Calculated properties

HfZrO4 (Cmmm), electrons by r²SCAN + spin-orbit coupling => Seebeck coefficient at 900 K (doping 1e+18 per cm³) -766 μV/K, Seebeck coefficient at 900 K (doping 1e+19 per cm³) -567 μV/K, Seebeck coefficient at 900 K (doping 1e+20 per cm³) -371 μV/K, Seebeck coefficient at 900 K (doping 1e+21 per cm³) -190 μV/K
ZnNiCoF6 (P-31c, No. 163) by r²SCAN+U => rms displacement along one axis at 298 K (Zn) 0.084 Å, rms displacement along one axis at 298 K (Ni) 0.073 Å, rms displacement along one axis at 298 K (Co) 0.082 Å, rms displacement along one axis at 298 K (F) 0.095 Å
Cu3AsSe2S2 (C2, No. 5) by r²SCAN => rms displacement along one axis at 298 K (Cu) 0.124 Å, rms displacement along one axis at 298 K (As) 0.090 Å, rms displacement along one axis at 298 K (Se) 0.100 Å, rms displacement along one axis at 298 K (S) 0.100 Å
Bi2GeO5 (Cm, No. 8) by r²SCAN (remark: signs depend on the cell's orientation) => piezoelectric stress coefficient (e11) -1.41 C/m², piezoelectric stress coefficient (e12) -1.42 C/m², piezoelectric stress coefficient (e13) 0.71 C/m², piezoelectric stress coefficient (e15) -0.10 C/m², piezoelectric stress coefficient (e24) -1.60 C/m², piezoelectric stress coefficient (e26) 0.67 C/m²
MgSe2 (Pnnm, No. 58), absolute temperature 300 K by r²SCAN => lattice thermal conductivity within one 100 nm grain (a) 4.2 W/(m K), lattice thermal conductivity within one 100 nm grain (b) 3.7 W/(m K), lattice thermal conductivity within one 100 nm grain (c) 6.3 W/(m K)
YCo2Sn2 (P21/m), Y 3d core level, reference: yttrium, in space group 194 by r²SCAN => binding energy from the Fermi level 156.56 eV, binding energy shift 0.76 eV, initial state part of the shift 0.55 eV, screening part of the shift 0.20 eV
LiBa4CuO4(CO3)2 (I-42m, No. 121) by r²SCAN => refractive indices for light polarised (across c) 1.943, refractive indices for light polarised (along c) 1.844
Pb2Bi2Se5 (P-3m1) by HSE06 + spin-orbit coupling => undoped Seebeck coefficient with scattering by density of states (300 K) -325 μV/K, undoped Seebeck coefficient with scattering by density of states (600 K) -220 μV/K, undoped Seebeck coefficient with scattering by density of states (900 K) -161 μV/K
TmAsS (Pnma, No. 62) by r²SCAN => vibrational free energy (50 K) 32 meV/atom, vibrational free energy (100 K) 28 meV/atom, vibrational free energy (200 K) 10 meV/atom, vibrational free energy (298 K) -20 meV/atom, vibrational free energy (600 K) -152 meV/atom, vibrational free energy (1000 K) -387 meV/atom
C10H8CdN2O4S (P-421m), holes by HSE06 + spin-orbit coupling => Seebeck coefficient at 600 K (doping 1e+18 per cm³) 695 μV/K, Seebeck coefficient at 600 K (doping 1e+19 per cm³) 496 μV/K, Seebeck coefficient at 600 K (doping 1e+20 per cm³) 299 μV/K, Seebeck coefficient at 600 K (doping 1e+21 per cm³) 111 μV/K
sigma-phase Ta2Al, absolute temperature 300 K by r²SCAN (remark: metallic, and in good metals electrons carry most of the heat; the lattice part leaves out scattering by electrons, so may be too high) => lattice thermal conductivity within one 100 nm grain (a) 6.5 W/(m K), lattice thermal conductivity within one 100 nm grain (b) 6.5 W/(m K), lattice thermal conductivity within one 100 nm grain (c) 18 W/(m K)
Ca4Al6O12Te (I-43m, No. 217), n-type conduction by HSE06 + spin-orbit coupling => Seebeck coefficient at 600 K (doping 1e+18 per cm³) -464 μV/K, Seebeck coefficient at 600 K (doping 1e+19 per cm³) -269 μV/K, Seebeck coefficient at 600 K (doping 1e+20 per cm³) -104 μV/K
MgZn2S3 (Imm2, No. 44) by r²SCAN => rms displacement at 298 K (Mg, a) 0.107 Å, rms displacement at 298 K (Mg, b) 0.106 Å, rms displacement at 298 K (Mg, c) 0.107 Å, rms displacement at 298 K (Zn, a) 0.107 Å, rms displacement at 298 K (Zn, b) 0.105 Å, rms displacement at 298 K (Zn, c) 0.107 Å
AgO (P21/c) by r²SCAN => electronic permittivity 19.6, ionic permittivity 4.07, refractive index 4.43, birefringence 2.189, reflectance below the gap 0.399, electronic polarisability 5.56 Å³ per formula unit
L12 VPt3 by r²SCAN => strongest Raman line efficiency 0 ×10⁻⁹ per cm per sr, total Raman efficiency 0 ×10⁻⁹ per cm per sr
Ni7Pt (Fm-3m) by PBEsol => current weighted mean free path at 300 K 45 nm, currents spin polarisation towards the majority 70 %